Simulation summary

Formula & Space group & System & Theory & Remark & Result \\
\hline
GdMn$_{3}$O$_{12}$V$_{4}$ & R$\bar{3}$ & - & r²SCAN+U & - & theoretical smallest direct gap 0.45 eV \\
F$_{6}$PdY & P$\bar{1}$ & calculated at 300 K & DFT (r2SCAN) & - & volumetric specific heat at constant volume 2.41 MJ/(m³ K) \\
BiLuO$_{4}$ & C2/c & - & r²SCAN+SOC & The undoped crystal's own electrons and holes change the coefficient by 10 μV/K or more up to 10¹⁹ per cm³ at 900 K, and the second set's often at heavier doping and lower temperature too. Those values, of which some even have their sign reversed, hang on the gap, and on giving electrons and holes the same relaxation time. r2SCAN usually makes a gap too narrow. HSE06 gives these bands a gap of 2.07 eV & σ/τ in the direction of maximum conductivity at zero doping and T = 600 K 0.00079 ×10¹⁸ per Ω m s; σ/τ in the direction of maximum conductivity at zero doping and T = 900 K 0.036 ×10¹⁸ per Ω m s; undoped electrical conductivity over relaxation time along the second principal axis at 600 K 0.00060 ×10¹⁸ per Ω m s; undoped electrical conductivity over relaxation time along the second principal axis at 900 K 0.027 ×10¹⁸ per Ω m s; undoped electrical conductivity normalised by relaxation time τ (third principal axis, 600 K) 0.00057 ×10¹⁸ per Ω m s; undoped electrical conductivity normalised by relaxation time τ (third principal axis, 900 K) 0.026 ×10¹⁸ per Ω m s \\
Ba$_{3}$Mg$_{2}$O$_{12}$SrTe$_{2}$ & R3m & - & DFT (r2SCAN) & signs depend on the cell's orientation & piezoelectric matrix element d$_{15}$ (strain-charge form) 0.8 pC/N; piezoelectric matrix element d$_{22}$ (strain-charge form) 0.7 pC/N; piezoelectric matrix element d$_{31}$ (strain-charge form) 0.4 pC/N; piezoelectric matrix element d$_{33}$ (strain-charge form) -0.6 pC/N \\